Simulation summary

HSE06 run on palladium tin arsenide (Pd5SnAs2) [Immm] finished: volume = 16.8 Å3/atom